Computed values

crystal	space group	system	theory	calculated bandgap energy [eV]
ZrMoSe3Te	P3m1, no. 156	+1% isotropic strain within the (0001) plane	GW (G0W0 from PBE)	0.00